Simulation summary

With r²SCAN, we obtain for Cs$_2$RbGaF$_6$ [Fm-3m] an average Cs Bader charge of 0.92 e, an average Rb Bader charge of 0.90 e, an average Ga Bader charge of 2.18 e and an average F Bader charge of -0.82 e.

With r²SCAN, we obtain for Pd6B [C2/c] an average Pd Bader charge of -0.08 e and an average B Bader charge of 0.47 e.

With r2SCAN+rVV10, we obtain for SrBiSb [P2$_1$/m] an average Sr Bader charge of 1.37 e, an average Bi Bader charge of -0.53 e and an average Sb Bader charge of -0.84 e.

With r²SCAN, we obtain for Tl$_2$PbRh$_2$O$_6$ [C2/m] an average Tl Bader charge of 0.77 e, an average Pb Bader charge of 1.87 e, an average Rh Bader charge of 1.36 e and an average O Bader charge of -1.02 e.